Computed values

crystal	symmetry	method	magnetic moment per atom [μB/atom]
CaThSe3 (calcium thorium selenide)	R-3	rev-vdW-DF2	0.00
CaN2 (calcium nitride)	I4/mmm	r2SCAN	0.00